Computed values

Formula	Case	Method	Remark	Oxygen-17 quadrupolar coupling C_Q [MHz]	ηQ
indium zinc oxide (amorphous, 1 In per 2 Zn)	O atom (bonded to 2 In and 2 Zn; 2.45 Å from the defect) at interstitial H (charge +1; as a hydroxyl; nearest metals Zn at 2.5 Å, Zn at 2.6 Å, In at 2.6 Å, In at 2.6 Å and Zn at 2.8 Å)	r2SCAN	such values missed their lab check; a learned potential made the glass; the sign means little, as η is near 1	-2.12	0.91